Computed values

At the LAK on r²SCAN geometries level, an O atom (neighbours Zn at 2.07 Å (which has 4 O), In at 2.10 Å (5 O), In at 2.18 Å (5 O), In at 2.32 Å (4 O); 2.56 Å from the defect) at an O vacancy (charge +1; the missing O was bonded to 2 In, 1 Ga and 1 Zn; nearest metals Zn at 2.2 Å, In at 2.3 Å, In at 2.3 Å, Ga at 2.5 Å and Zn at 3.3 Å) in non-crystalline InGaZnO4 (remark: a learned potential made the glass; the structure isn't a minimum in HSE06; it may ionize in a larger cell; this form is never the stable one in HSE06) shows a N_s↑ − N_s↓ in the atom's PAW sphere of 0.010 electrons and an on-site p spin magnetisation within the PAW radius of 0.058 electrons.